Task: estimate the DD-PBE0 result for Cu substituting for Si at the Σ19 (331)[1-10] symmetric tilt grain boundary in diamond-cubic Si (charge number 0, interfacial solute concentration of one atom per 0.97 nm^2) (remark: not checked against measurements; its electronic state is unsure).
Answer: impurity segregation energy from substitutional solution in bulk silicon, energetically most favourable site (negative if bound) -0.47 eV

Task: estimate the DFT (PBEsol) result for the band of the O-H stretch of OH bonded to two Sr (4 modes per cell) on hydroxylated tetragonal SrTiO3(001), SrO-ended, with 3.3 OH that bridge two Sr and 3.3 lattice OH per nm² (A_cell = 1.2 nm²) (remark: such values missed their lab check in r2SCAN+rVV10; the real surface's full reconstruction is left out).
Answer: harmonic vibrational frequency (intensity-weighted average) 3752 1/cm

Task: estimate the transition-state theory with Eckart tunneling on r2SCAN-D4//ωB97X-D3(BJ) (ωB97X-V for some structures) result for the gas-phase reaction MoOF4 + cyclo[OSiH2OSiH2OSiH2] → MoO(OSiH2OSiH2OSiH2F)F3 (second reactant: a molecular model of a siloxane ring of three Si; surface modeled: silica) (remark: not checked against measurements).
Answer: log10 of the bimolecular rate constant in cm³/(molecule·s) at 100 °C (high-pressure limit) -18.2, log10 of the bimolecular rate constant in cm³/(molecule·s) at 200 °C (high-pressure limit) -17.4, log10 of the bimolecular rate constant in cm³/(molecule·s) at 300 °C (high-pressure limit) -16.9 and log10 of the bimolecular rate constant in cm³/(molecule·s) at 400 °C (high-pressure limit) -16.5

Q: What does HSE06 hybrid DFT give for interstitial As in 2H-molybdenum diselenide in P63/mmc (remark: a lower state may be missing; a charge may not be stable; a further charge may be stable; this method missed its lab check)?
A: The highest stable charge q is 3 e.

Q: What does HSE06-D3(BJ)//r2SCAN+rVV10 with a CCSD(T) cluster correction give for the etch step (*O)2SiF2 + HBr(g) → (*O)SiBrF2 + *OH (HBr breaking the Si-O back bond; once the site has reacted with 1 HF) on amorphous SiO2 with 4.1 OH per nm² (at the Si that starts bonded to F at 1.57, F at 1.58, O at 1.60 and O at 1.61 Å, whose 1.61 Å bond breaks, 1.45 nm² cell) (remark: not checked against measurements; one patch of a glass that a learned potential made; one site of one small amorphous model; the surface is metastable, as it has a lower form)?
A: The energy change on adsorption of the intact reactant (negative if bound) is -0.45 eV and the reaction energy from separated reactants to product is 0.15 eV.

Q: What does PBEsol (partly with r2SCAN force constants) + T-matrix and Boltzmann transport give for N-site S in c-boron nitride (+1 charge state, 1 × 10²⁰ defects per cm³, excluding phonon scattering by free carriers) (remark: the same calculation in r2SCAN missed its lab check on dopants that give free carriers; the defect's scattering is probably a little low)?
A: The phonon thermal conductivity at 300 K with defect-induced force-constant changes but no mass difference is 730 W/(m K).

Task: estimate the r2SCAN ΔSCF on r2SCAN+rVV10 geometries result for a Ru atom (bonded to 5 C, and to 2 N and 2 Al of the surface) of intact adsorbed RuCp2 on bare, unpassivated (10-10) AlN (adsorbate coverage of 1.08 per nm²) (remark: its lab check passed, but had no case like this; partly dissociated, with a bond stretched by over 18%; its calibration, in a metal, may not carry over; less sure for a transition metal in a compound).
Answer: Ru 3d5/2 core-level binding energy (CLBE, from the surface's pre-adsorption vacuum level, aligned to one measured peak) 286.14 eV

Task: estimate the a mean-field microkinetic model on rev-vdW-DF2 (worse than guessing on published processes) result for thermal ALD of Al3Ti on Al-terminated Al3Ti(110) using TiI4 followed by Al(N(CH3)2)3 and then H2 (doses: 10 Pa for 2 s then 100 Pa for 10 s then 100 Pa for 10 s, with 5 s purges) (remark: this model missed its lab check; saturation is unsure, as dense layers rebuild the surface; self-limited growth, with solid TiC favoured; the amount may depend on the film's assumed reach).
Answer: net Al gain per ALD cycle at a substrate temperature of 300 °C 4.5 atoms/nm² and net Ti gain per ALD cycle at a substrate temperature of 300 °C 1.8 atoms/nm²

Q: What does RPBE//rev-vdW-DF2 give for CCHCHCC adsorbed on Ru(0001) (remark: the same calculation in rev-vdW-DF2 missed its lab check)?
A: The formation energy referenced to gas-phase CH4 and H2 is 6.82 eV.

Q: What does r2SCAN+rVV10 give for the reaction Si2Cl6 → Si(SiCl3)Cl2* + Cl* at a full inhibitor layer of butanethiol (bound by BuSH → C4H9* + S* + ½ H2; 2.7 per nm²) on clean (110) surface of tungsten (slab cell with a surface area of 1.48 nm²) (remark: not checked against measurements; from a constrained structure, not a true saddle; the true top may be higher)?
A: The transition-state level, with the zero of energy at the separated reactants is 0.02 eV, the activation barrier relative to the adsorbed state is 0.68 eV and the TS energy on the inhibited surface relative to that on the uninhibited surface, each at its best site is 0.77 eV.

Q: What does HSE06 on r2SCAN geometries give for an O atom (bonded to 2 In and 1 Ga; 1.78 Å from the defect) at interstitial H (charge +1; as a hydroxyl; nearest metals In at 2.6 Å, In at 2.6 Å, In at 2.9 Å, Ga at 3.1 Å and In at 3.1 Å) in reduced-density amorphous InGaZnO4 (ρ = 5.24 g cm⁻³) (remark: such values missed their lab check; a learned potential made the glass)?
A: The C_Q(¹⁷O) is 3.74 MHz.

Task: estimate the r2SCAN+rVV10//rev-vdW-DF2 result for SiCl3I* → SiCl3* + I* on the Si-terminated tetragonal MoSi2(112) surface (remark: not checked against measurements).
Answer: reaction energy at infinite separation of the adsorbed species -1.70 eV

Task: estimate the r2SCAN with HSE06 band edges result for Ba-site K in tetragonal perovskite barium titanate (dopant-favourable growth limit, (Δμ_K, Δμ_Ba) = (-2.27, -5.61) eV with respect to the elements) (remark: the perfect host is probably unstable at 0 K; not checked against measurements).
Answer: energy of formation for net charge -1 with the electron chemical potential at the VBM 1.85 eV and defect formation energy with E_F halfway between the VBM and CBM 0.20 eV

Task: estimate the r2SCAN+rVV10 result for a top Zr atom (originally bonded to already come out onto the surface, 6.4 Å from its site, and has 6 F) carrying 2 H (the surface has 2 F fewer) on F-covered monoclinic ZrO2(-111), 18.0 F atoms/nm² (with surface reconstruction, 1.33 nm² surface cell) (remark: includes a rearrangement of the surface; the surface has many rebuilt forms, and lower ones may exist; the surface is metastable, as it has a lower form).
Answer: Bader charge on Zr 2.69 e, total Bader charge of the ligands -1.12 e, displacement of the Zr atom away from the surface -2.78 Å, shortest zirconium–surface bond length 2.03 Å and number of remaining Zr–surface bonds 5

Task: estimate the PBEsol on r2SCAN geometries result for an extra Ru atom in amorphous Cu50Ta50 (relaxed from the largest voids, mean over sites) (remark: not checked against measurements; a learned potential made the glass).
Answer: E_sol vs. bulk Ru 0.22 eV

Task: estimate the DD-RSH-CAM result for C-site H in 4H-silicon carbide in P63mc (at the 2a Wyckoff position with 4 Si nearest neighbours, average distance 1.89 Å).
Answer: d_NN(H–Si) at q = -1 1.61 Å and H dopant offset from the lattice site at q = -1 0.87 Å

Task: estimate the CCSD(T)//ωB97X-D3(BJ) result for the gas-phase dissociative electron attachment e⁻ + AsH2(SiMe3) → AsH2⁻ + SiMe3 (remark: not checked against measurements).
Answer: thermodynamic threshold (T = 0 K) 1.70 eV

Q: What does HSE06 on r2SCAN geometries give for an In atom (bonded to 6 O; to 5 O without the defect; 3.86 Å from the defect) at interstitial H (charge +1; as a hydroxyl; nearest metals Zn at 2.3 Å, Zn at 2.3 Å, Zn at 2.5 Å, In at 2.6 Å and In at 2.7 Å) in amorphous phase of In-Ga-Zn-O with 3:1:2 cation stoichiometry (remark: such values missed their lab check, which had only other elements; a learned potential made the glass; the sign means little, as η is near 1)?
A: The ¹¹⁵In quadrupolar coupling constant C_Q is 131 MHz.

Q: What does ωB97X-D3(BJ) give for gaseous SnO(OH)⁺ (singlet, rearranged, cation of: hydroxooxotin)?
A: The harmonic frequency ω_1 (of 6 modes, lowest first) is 300 1/cm, the harmonic frequency ω_2 (of 6 modes, lowest first) is 576 1/cm, the harmonic frequency ω_3 (of 6 modes, lowest first) is 615 1/cm, the harmonic frequency ω_4 (of 6 modes, lowest first) is 933 1/cm, the harmonic frequency ω_5 (of 6 modes, lowest first) is 1269 1/cm and the harmonic frequency ω_6 (of 6 modes, lowest first) is 3737 1/cm.

Q: What does rev-vdW-DF2//r2SCAN+rVV10 give for an inhibitor layer of hexafluoroacetylacetone (enol) (bound by Hhfac → C5HO2F6* + ½ H2) on bare Cu(111) (1.48 nm² cell) (remark: r2SCAN+rVV10 missed its lab check on layers' densities and losses)?
A: The incremental reaction energy per molecule from 0 to 0.7 molecules per nm² is -0.25 eV, the incremental reaction energy per molecule from 0.7 to 1.3 molecules per nm² is -0.52 eV, the incremental reaction energy per molecule from 1.3 to 2 molecules per nm² is -0.67 eV, the incremental reaction energy per molecule from 2 to 2.7 molecules per nm² is -0.23 eV and the incremental reaction energy per molecule from 2.7 to 3.4 molecules per nm² is 1.33 eV.

Q: What does ωB97X-D3(BJ) give for gaseous Ag(MeCp) (name: (methylcyclopentadienyl)silver)?
A: The vibrational zero-point energy is 2.999 eV.

Q: What does r2SCAN meta-GGA give for a Zn atom (bonded to 4 O; to 3 O without the defect; 3.88 Å from the defect) at an O vacancy holding one H (charge -1; as H on metal; the missing O was bonded to 1 Ga and 2 Zn; nearest metals Ga at 1.5 Å, Zn at 1.7 Å, Zn at 1.8 Å, Zn at 2.7 Å and Ga at 3.3 Å) in amorphous phase of In-Ga-Zn-O with 1:3:6 cation stoichiometry (remark: not checked against measurements; a learned potential made the glass; metals trap two of the electrons, and in HSE06 such forms are almost never as stable as charge +1; without the cell's charged background, about 0.2 eV higher per unit of positive charge; with the core hole its sign may differ)?
A: The Zn 1s binding energy shift in the initial-state approximation, relative to the Zn mean in the pristine film is -0.27 eV and the initial-state ΔBE(Zn 1s) vs. the same atom without the defect is -0.71 eV.

Task: estimate the ωB97M-V/SMD//B3LYP-D4 with 12 explicit outer waters result for the aqueous species TeOF6²⁻ (pentagonal-bipyramidal environment, total spin 0).
Answer: sum of IAO charges on the outer-shell water molecules -0.38 e

Task: estimate the HISS result for an O vacancy holding two H in amorphous In-Ga-Zn oxide (In:Ga:Zn = 1:4:1) (mean over sites) (remark: a learned potential made the glass; not checked against measurements).
Answer: (2+/0) CTL below the CBM 0.21 eV and thermodynamic transition level ε(+2/0) measured downwards from the CBM, after any downhill hop in each charge state 0.27 eV